Simulation summary

harmonic phonons (r2SCAN+U, with PBEsol+U's Born charges) predicts that Ca2FeMo3O12 (C2/c) has a zero-point energy (r2SCAN+U) of 69.1 meV atom⁻¹, an upper limit of the r²SCAN+U phonon spectrum of 910 cm-1, a square root of the one-axis MSD of iron atoms at 0 K calculated with r²SCAN+U of 0.0559 Å, an average force constant of iron (r²SCAN+U) of 53 N/m, a square root of the one-axis MSD of iron atoms at 298 K calculated with r²SCAN+U of 0.127 Å and a centroid of the Fe partial vibrational DOS (r2SCAN+U) of 110 cm-1.